First-principles data

| compound | space group | case | functional | remark | result | measured |
|---|---|---|---|---|---|---|
| K2Cd(SeO3)2 | R-3m | K_Cd | r²SCAN with HSE06 band edges | further charges may be stable | transition level above valence band (0/-1) 1.37 eV; transition level below conduction band (0/-1) 4.10 eV | - |
| RhSbS3 | Pnma | Rh_i | r²SCAN with HSE06 band edges | further charges may be stable | zero phonon line (hole capture at charge +1) 0.65 eV; relaxation energy (hole capture at charge +1) 0.16 eV; emission peak if radiative (hole capture at charge +1) 0.49 eV; emission width at 300 K (hole capture at charge +1) 0.22 eV | - |
| AgBiS2 | R-3m | (10-14) face, top layer AgBiS2, then AgBiS2 | r²SCAN | - | outer atoms move out from slab middle (S) -0.04 Å; outer atoms move out from slab middle (Ag) -0.09 Å; outer atoms move out from slab middle (Bi) 0.04 Å | - |
| AgCuCdGeSe4 | I-4 | Li on Cd's site | r²SCAN+rVV10 with HSE06 band edges | - | transition level above valence band (0/-1) 0.05 eV; transition level below conduction band (0/-1) 0.76 eV | - |
| ordered Mg0.2Cd0.8Se | I-4 | H_i | r²SCAN+rVV10 with HSE06 band edges | - | transition level above valence band (+1/-1) 1.65 eV; transition level below conduction band (+1/-1) 0.29 eV | - |
| Cr2.25Ta0.75B4 | Immm | chemically disordered alloy | r²SCAN | - | volume 8.8 Å³/atom | - |
| rhombohedral ordered Sn0.5Ge0.5Te | R3m | substitutional Ho on the Sn site | r²SCAN+rVV10 with HSE06 band edges | further charges may be stable; 4f levels left out | transition level above valence band (+1/0) 0.28 eV; transition level below conduction band (+1/0) 0.00 eV | - |
| Sr3BN3 | P4/mmm | S_N, 1c site (0.5, 0.5, 0) | HSE | - | transition level below conduction band (+1/0) 0.01 eV | - |
| K2NiF4-type Ca2SiO4 | - | Va_O, 4c site (0, 0.5, 0) | r²SCAN with HSE06 band edges | further charges may be stable | unpaired electrons (charge +2) 0.00; unpaired electrons (charge +1) 1; unpaired electrons (charge 0) 0.00 | - |
| Pd8In2Se | P4/mmm | (101) face, top layer a half-occupied layer of Pd, then Pd and Pd | r²SCAN | - | outer atoms move out from slab middle (Pd) -0.26 Å | - |
| Ga2Te5 | I4/m | F_Te, Wyck. 8h, x/a = 0.19, y/b = 0.33, z/c = 0, allowed chemical potentials that minimize the defect's E_f | r²SCAN+rVV10 with HSE06 band edges | further charges may be stable | formation energy with Fermi level in mid gap 1.52 eV | - |
| CdxMn1−xSe (x = 0.25) | P63mc | chemically disordered alloy | r²SCAN+rVV10 | - | mean nearest neighbour distances (Cd–Se) 2.64 Å; mean nearest neighbour distances (Mn–Se) 2.52 Å | - |
| orthorhombic Ca2Si | - | Va_Si | r²SCAN with HSE06 band edges | further charges may be stable | transition level above valence band (+2/+1) 0.41 eV; transition level below conduction band (+2/+1) 0.30 eV; transition level above valence band (+1/0) 0.71 eV; transition level below conduction band (+1/0) 0.00 eV | - |
| ScNbB4 | Immm | dilute Y solute | r²SCAN | it replaces Sc | heat of solution at saturation 0.27 eV; change of volume 5.8 Å³ per solute atom | - |
| Bi2TiO5 | Cmc21 | (110) surface, ending in Bi over O | r²SCAN | - | outer atoms move out from slab middle (Bi) 0.06 Å | - |
| TiCuIn | Cmcm | (010) face, top layer TiIn, then Cu | r²SCAN | - | tensile surface stress averaged over directions 2.6 N/m | - |
| YSc2Mg6 | P6/mmm | (11-20) face, top layer 3 Mg, then YSc2 | r²SCAN | - | outer atoms move out from slab middle (Mg) 0.01 Å | - |
| grossite CaAl4O7 | - | (110) face, top layer O, then Al, from the bulk band edges | HSE | - | electron affinity 1.43 eV | - |
| Zr8N7 | C2/m | (100) face, top layer 3 N, then 4 Zr and, on the other side, top layer 4 Zr, then 4 N | r²SCAN | - | mean surface energy 2.67 J/m²; mean tensile surface stress averaged over directions -0.6 N/m | - |
| K2SeBr6 | P4/mnc | Br_i, at the chemical potentials of the host's decomposition phases | r²SCAN+rVV10 with HSE06 band edges | - | formation energy with Fermi level in mid gap 1.52 eV | - |
| V3O5 | P2/c | - | r²SCAN+U | - | formation energy -2.52 eV/atom | formation enthalpy = -1942.7 kJ/mol (298 K) |
| ordered Hf0.5Zr0.5O2 | Pc | (Y_Hf–Y_Hf) defect complex, ordered arrangement of the alloy atoms | HSE | shallow levels aren't counted | lowest stable charge -2 e | - |
| ScCo6Al5 | Cmmm | (001) face, top layer a half-occupied layer of ScAl2, then 3 Co | r²SCAN | - | work function 3.24 eV | - |
| epsilon-Cu3Sn | Pmmn | dilute Ir solute | r²SCAN | it replaces Cu | heat of solution at saturation 0.79 eV; change of volume 2.5 Å³ per solute atom | - |